First-principles data

When an alpha-quartz germanium(IV) oxide(0001) slab (11.3 Å film) is calculated with DFT (r2SCAN), the ionization potential is 8.61 eV.
We ran DFT (PBE) on a TiCaO2Te(11-20) slab [P3m1, No. 156] (5.5 Å film) and found that its ionization potential is 4.34 eV.
When a (101) slab of zinc gallium sulfide (ZnGa2S4) [I-42m, No. 121] (18.6 Å film) is calculated with HSE06+D4, the ionization potential is 7.00 eV.
When an ordered AgTa0.5Nb0.5O3(11-20) slab [R-3, No. 148] (8.2 Å film) is calculated with DFT (PBEsol), the ionization potential is 6.02 eV.
When an ordered CsGaBr1.5Cl1.5(110) slab [Fmm2, No. 42] (15.0 Å film) is calculated with DFT (LDA), the ionization potential is 5.58 eV.
When a wurtzite mercury(II) sulfide(10-10) slab (7.2 Å film) is calculated with DFT (r2SCAN), the ionization potential is 5.74 eV. Experimentally, HgS (phase not stated) has an ionisation energy of 5.9 eV (photoelectric threshold).
When a nanosheet of ordered Al0.5Ga0.5Te is calculated with HSE06@PBE, the ionization potential is 5.29 eV.
We ran HSE06@PBE on a B1 strontium monoxide(110) slab (9.0 Å film) and found that its ionization potential is 4.26 eV.
We ran DFT (PBE) on a ZnHg2S2Se(11-20) slab [P3m1, No. 156] (8.3 Å film) and found that its ionization potential is 5.67 eV.
We ran DFT (LDA) on a ferroelectric lithium metaniobate(11-20) slab (10.3 Å film) and found that its ionization potential is 7.16 eV.
When a (010) film of MgZn2O3 (about 15 Å thick ({110} on the underlying cubic axes)) is calculated with DFT (LDA), the ionization potential is 6.51 eV.
When a nanosheet of PtZrS2Se2 [Pm, No. 6] (1 layer) is calculated with optB88-vdW (remark: doubtful), the ionization potential is 5.52 eV.
When a sheet of Sb4Se5S is calculated with DFT (LDA), the ionization potential is 5.28 eV.
When a NaCl-type barium monosulfide(110) slab (15.7 Å film) is calculated with hybrid DFT (HSE06), the ionization potential is 4.38 eV. Experiment gives BaS (cubic, Fm-3m) an ionisation energy of 4.9 eV (298 K, photoelectric threshold).
We ran RPBE on an ordered Cd0.5Hg0.5S(11-20) slab [P3m1, No. 156] (4.2 Å film) and found that its ionization potential is 5.84 eV.
When Cr substituting for W in a sheet of MoWSe4 (25% Cr) is calculated with DFT (PBEsol) (remark: doubtful), the ionization potential is 5.26 eV.
We ran PBE+D3 on an ordered Ge0.5Si0.5O2(001) slab [P21, No. 4] (21.1 Å film) and found that its ionization potential is 7.99 eV.
We ran PW91 on a Ga2CaAs2(11-20) slab [R-3m, No. 166] (8.1 Å film) and found that its ionization potential is 3.78 eV.
We ran DFT (PBEsol) on the (11-20) surface of Ga3P2As [P3m1] (7.8 Å film) and found that its ionization potential is 5.21 eV.
We ran PBE+D3(BJ) on the (11-20) surface of In2AlAs3 [P3m1] (4.3 Å film) and found that its ionization potential is 5.19 eV.
We ran PBEsol+D3 on a BaNCSCl(010) slab [P21/m, No. 11] (9.3 Å film) and found that its ionization potential is 5.72 eV.
When a (100)-cut slab of barium hydride chloride (BaHCl) (about 9 Å thick, with Pb for the outermost Ba) is calculated with PBE+D3, the ionization potential is 4.98 eV.
We ran DFT (PBEsol) on a BiCuS2(100) slab [Pnma, No. 62] (15.4 Å film) and found that its ionization potential is 4.49 eV.
We ran DFT (r2SCAN) on a (110) slab of elemental silicon (Si) [C2/m, No. 12] (6.5 Å film, hydrogen-capped) and found that its ionization potential is 5.37 eV.